{"formula": "barium carbonate (BaCO3)", "sg": "Pmmn", "xc": "HSE06", "computed least direct gap [eV]": 6.55, "computed band gap with spin-orbit coupling [eV]": 6.47}
{"formula": "VNiZn", "sg": "I4mm", "xc": "r2SCAN", "unscreened plasma energy of free electrons [eV]": 3.75, "lowest plasmon [eV]": 12.69, "sunlight absorbed by an opaque piece [%]": 42, "daylight through a 10 nm film [%]": 17, "mean interband ε2 from 800 to 2500 nm": 37}